First-principles data

Crystal, Case, Method, Remark, Result
gaseous MnBr(CO)2, name: bromodicarbonylmanganese, CCSD(T)//ωB97X-D3(BJ), not checked against measurements, vertical ionisation energy (VIE) 7.21 eV; ionization energy (adiabatic) 6.77 eV; vertical EA 1.16 eV
gaseous IrF6, name: iridium hexafluoride, ωB97M-V//ωB97X-D3(BJ), "not checked against measurements; far from the other functionals; probably too low, as the hole spreads too widely", vertical ionisation energy (VIE) 13.71 eV
gaseous YO(OH), name: hydroxooxoyttrium, B2GP-PLYP-D3(BJ)//ωB97X-D3(BJ), not checked against measurements, vertical ionisation energy (VIE) 8.80 eV; ionization energy (adiabatic) 8.19 eV; vertical EA 0.94 eV; EA_adiab 1.04 eV; anion VDE 1.06 eV
gaseous Pt(CO)2, name: dicarbonylplatinum, PBE0-D3(BJ)//ωB97X-D3(BJ), not checked against measurements, vertical ionisation energy (VIE) 8.91 eV; vertical EA 0.87 eV; EA_adiab 1.06 eV; anion VDE 1.17 eV
gaseous SiMe(OSiH3), name: methyl(siloxo)silicon, PBE0-D3(BJ)//ωB97X-D3(BJ), not checked against measurements, vertical ionisation energy (VIE) 8.28 eV; ionization energy (adiabatic) 7.75 eV; vertical EA 0.27 eV; EA_adiab 0.50 eV; anion VDE 0.75 eV
gaseous Cu(PMe3), name: (trimethylphosphine)copper, ωB97M-V//ωB97X-D3(BJ), not checked against measurements, vertical ionisation energy (VIE) 5.10 eV; ionization energy (adiabatic) 5.02 eV; adiabatic EA with the anion optimized to a complex of weakly interacting fragments 0.57 eV; anion VDE (anion is a weakly bound complex of fragments) 1.31 eV
gaseous Re(OH)3, name: trihydroxorhenium, B2GP-PLYP-D3(BJ)//ωB97X-D3(BJ), not checked against measurements, vertical ionisation energy (VIE) 7.74 eV; vertical EA 0.39 eV; EA_adiab 0.55 eV; anion VDE 1.65 eV
gaseous VH, name: vanadium monohydride, CCSD(T)//ωB97X-D3(BJ), not checked against measurements, vertical ionisation energy (VIE) 6.96 eV; ionization energy (adiabatic) 6.96 eV; vertical EA 0.67 eV; EA_adiab 0.69 eV; anion VDE 0.71 eV
gaseous Ti(vinyl)(OMe)3, name: trimethoxo(vinyl)titanium, PBE0-D3(BJ)//ωB97X-D3(BJ), not checked against measurements, vertical ionisation energy (VIE) 9.03 eV; ionization energy (adiabatic) 7.95 eV; EA_adiab 0.53 eV; anion VDE 1.26 eV
gaseous GaMe2(NHMe), name: dimethyl(methylamido)gallium, CCSD(T)//ωB97X-D3(BJ), -, vertical ionisation energy (VIE) 8.55 eV
gaseous RuOI2, name: diiodooxoruthenium, ωB97M-V//ωB97X-D3(BJ), not checked against measurements; a ground state's spin is unsure, vertical ionisation energy (VIE) 9.04 eV; ionization energy (adiabatic) 9.05 eV; EA_adiab 3.31 eV
gaseous V(OMe), name: methoxovanadium, CCSD(T)//ωB97X-D3(BJ), not checked against measurements, vertical ionisation energy (VIE) 6.69 eV; ionization energy (adiabatic) 6.36 eV; vertical EA 0.79 eV; EA_adiab 0.83 eV; anion VDE 0.87 eV
gaseous BeI2, name: beryllium diiodide, B2GP-PLYP-D3(BJ)//ωB97X-D3(BJ), not checked against measurements, vertical ionisation energy (VIE) 9.73 eV; ionization energy (adiabatic) 9.77 eV; EA_adiab 0.66 eV; anion VDE 1.61 eV
gaseous CHCl2I, name: dichloroiodomethane, r2SCAN-D4//ωB97X-D3(BJ), this method's mean absolute error is over its lab check's limit, vertical ionisation energy (VIE) 9.56 eV
gaseous Et2O, name: diethyl ether, r2SCAN-D4//ωB97X-D3(BJ), this method's mean absolute error is over its lab check's limit, vertical ionisation energy (VIE) 9.35 eV
gaseous Ru(CO)(PH3), name: carbonyl(phosphine)ruthenium, CCSD(T)//ωB97X-D3(BJ), not checked against measurements; a ground state's spin is unsure, vertical ionisation energy (VIE) 6.95 eV; ionization energy (adiabatic) 6.57 eV; vertical EA 1.11 eV; EA_adiab 1.21 eV